harmonic transition-state theory on RPBE//rev-vdW-DF2 predicts that the reaction COOH* → COH* + O* on Rh(111) has a log10 of the rate constant of the forward reaction in s⁻¹ at 200 °C of -4.8, a log10 of the rate constant of the forward reaction in s⁻¹ at 300 °C of -1.7, a log10 of the rate constant of the forward reaction in s⁻¹ at 400 °C of 0.5 and a log10(k_rev/s⁻¹) at 300 °C, per site at unit coverages of -1.6. LAK on r2SCAN geometries predicts that an O atom (bonded to 2 In and 1 Ga at 1.81 to 2.45 Å) in In-Ga-Zn oxide (amorphous, 2:2:1 metal atomic ratio) (quenched, defect-free, sample ID 6) (remark: such values missed their lab check; a learned potential made the glass) has a C_Q (e²qQ/h) of ¹⁷O of 4.24 MHz. r2SCAN+rVV10 gives an adsorbed silver cluster of 2 atoms on single-layer WSe2 (most stable structure located, not reacted with the substrate) (remark: this method missed its lab check) a binding energy per atom relative to isolated adatoms (positive = bound) of 0.60 eV, a binding energy of one atom to the rest of the adsorbed cluster, relative to an isolated adatom (positive if bound) of 1.19 eV, an E/atom above the bulk metal of 1.87 eV and a per-atom atomization energy of the supported cluster, to free atoms and the bare surface of 1.30 eV. r2SCAN + T-matrix and Boltzmann transport predicts that the point defect Re_Al in corundum (aluminum(III) oxide) (charge state +1, 3 unpaired electrons, free-carrier scattering neglected, directionally averaged) (remark: this method missed its lab check on dopants that give free carriers; the defect's scattering is probably a little low; leaves out scattering by the defect's spin or reorientation; may not be converged in the phonon mesh) has a κ_ph (T = 300 K, n_def = 1 × 10¹⁷ cm⁻³) of 39.5 W/mK, a κ_ph (T = 300 K, n_def = 1 × 10¹⁸ cm⁻³) of 39.1 W/mK, a κ_L at 300 K with 1 × 10¹⁹ defects/cm³ of 36.4 W/mK, a κ_latt(300 K) at a defect concentration of 1×10²⁰ cm⁻³ of 25.8 W/mK and a lattice thermal conductivity κ_L (300 K, 1e21 defects/cm³) of 10.9 W/mK. LC-ωPBE-D3(BJ)/SMD//B3LYP-D4 gives Si–Si bond rupture in aqueous medium with F⁻ as the etching species (silicon represented by the cluster Si(OH)3–SiH2OH) (3 additional explicit water molecules, 1 M etchant, associative mechanism) (remark: this method missed its lab check; the change with temperature is unreliable; a lower path may exist) a log10 of the pseudo-first-order Eyring rate constant per bond in s⁻¹ at 80 °C and 1 mol/L etchant of -1.0. TASK on r2SCAN geometries gives SiGe (space group F-43m) doped with 3.7×10²⁰ cm⁻³ B occupying 1.56% of the Ge sublattice (non-SOC calculation, ordered alloy host at its undoped r2SCAN lattice constants, periodic neutral impurity array) (remark: not checked against measurements) an rms hole–defect scattering matrix element of the dopant multiplied by supercell volume Ω, for q = 0.49 Å⁻¹ at 0.26 eV from the valence band maximum of 14 eV Å³. LAK ΔSCF on r2SCAN geometries predicts that a Zn atom (neighbours O at 1.84, 1.87 and 1.92 Å; nearest metal Zn at 2.89 Å; 2.66 Å from the defect) at an O vacancy (charge +2; the missing O was bonded to 3 In and 2 Zn; nearest metals In at 2.5 Å, In at 2.5 Å, Zn at 2.5 Å, In at 2.6 Å and Zn at 2.7 Å) in In-Zn-O in the amorphous phase (In:Zn at. ratio 1:5) (remark: not checked against measurements; a learned potential made the glass; without the cell's charged background, about 0.2 eV higher per unit of positive charge) has an E_B(Zn 2p) − ⟨E_B(Zn 2p, defect-free film)⟩ of 0.56 eV. transition-state theory on r2SCAN+rVV10 predicts that the reaction Mo(C6H6)2 → C12H11Mo* + H* (by C-H scission) at a full inhibitor layer of acetylacetone (enol) (bound by Hacac → C5H7O2* + ½ H2; 3.3 per nm²) on clean Mo(110) surface (1.54 nm² slab cell, gas phase at 10 Pa) (remark: not checked against measurements; a spectator ligand has slipped on or left its metal; a structure isn't fully relaxed; assumes that the H is carried off; with estimated vibrations) has a log10(r_net / s⁻¹) per site at 150 °C, competing reactions neglected of -29.9, a log10(r_net / s⁻¹) per site at 250 °C, competing reactions neglected of -24.4 and a log10(r_net / s⁻¹) per site at 350 °C, competing reactions neglected of -20.5. optB88-vdW//r2SCAN+rVV10 predicts that tricarbonyl(trimethylenemethane)ruthenium adsorbed on a full inhibitor layer of acetylacetone (enol) (bound by Hacac + OH* → C5H7O2* + H2O; 3.3 per nm²) on a-HfO2 slab with 6.7 surface OH per nm² (in-plane cell area 1.19 nm²) (remark: not checked against measurements; one patch of a glass that a learned potential made) has a molecular adsorption energy (negative if bound) of -0.72 eV. DFT-LDA predicts that Sc-doped wurtzite GaN with Sc on 50% of cation sites ((0001) film, in-plane biaxial strain 0%, a single quasi-random Ga24Sc24N48 configuration) (remark: the same calculation in r2SCAN+rVV10 missed its lab check) has an ε∞ (E ⊥ c) of 6.38 and a high-frequency relative permittivity ε_∞ along c of 6.68. LAK on r2SCAN geometries gives Te-doped 3C-SiC (F-43m) with 3.7% of the Si sites substituted (1.8×10²¹ cm⁻³) (ordered doping, neutral -43m-symmetry centers, lattice parameters constrained to undoped r2SCAN values, excluding spin-orbit coupling) (remark: not checked against measurements; another form is close in energy, and other methods may prefer it) an rms electron–impurity matrix element times supercell volume at momentum transfer 0.96 Å⁻¹, 0.89 eV from the band edge of 5 eV Å³. r2SCAN+rVV10 gives wurtzite Al0.67Sc0.33N with Y on 8.33% of the cation sites ((0001) film at -1% biaxial strain, one quasi-random Al28Sc16Y4N48 cell) (remark: this method missed its lab check) a kt2 (electromechanical coupling) of 17.0 %.